Simulation summary

With MACE-MPA-0 (machine-learned potential), we obtain for Co1 Pd8 (I4/mmm, No. 139) an E_f of 0.01 eV per atom.

Calculations on Hf3 N1 Zn3 (Fd-3m, No. 227) with TM (remark: doubtful: it includes the strain energy of another functional's geometry) yield an E_f of -0.79 eV per atom.

Calculations on TiW2Mn (F-43m) with optB86b-vdW (remark: doubtful: it includes the strain energy of another functional's geometry) yield an E_f of -0.11 eV per atom.

Calculations on beta-MoGe2 (I4/mmm) with PBEsol yield an E_f of -0.24 eV per atom.

Calculations on Cd2 Hg1 Te3 (Imm2, No. 44) with HSE06 yield an E_f of -0.49 eV per atom.

Calculations on Hf2 Na1 O6 Zr1 (Cm, No. 8) with PBEsol yield an E_f of -3.15 eV per atom.

Calculations on C3 Hf1 Zr2 (I4/mmm, No. 139) with SevenNet-l3i5 (machine-learned potential) yield an E_f of -0.91 eV per atom.

Calculations on Co1 Ru2 (P-3m1, No. 164) with MACE-MPA-0 (machine-learned potential) yield an E_f of 0.17 eV per atom.

With LDA, we obtain for Au3Ag2 (P4/m) (remark: doubtful: it includes the strain energy of another functional's geometry) an E_f of -0.03 eV per atom.

With r2SCAN, we obtain for CaAu4Al8 (I4/mmm) an E_f of -0.33 eV per atom.

Calculations on Mo2 O9 Zn3 (P21/m, No. 11) with PBEsol yield an E_f of -1.78 eV per atom.

With SCAN+rVV10, we obtain for Li8Rh4AlGa3 (P-43m) (remark: doubtful: the cell isn't fully relaxed) an E_f of -0.56 eV per atom.